At the r²SCAN+U+rVV10 level, Tl2MnF5·H2O (Cmcm, #63) shows a rigidity modulus of 14.2 GPa, a Young's modulus of 37.6 GPa, a Poisson ratio (ν) of 0.32, a ρ of 6.33 g/cm³, a bulk modulus of elasticity of 32.8 GPa and an A^U of 1.6.
According to r²SCAN, NiPd6Zn2 (P42/mnm, #136) has a Ni magnetic moment of 1.08 μB.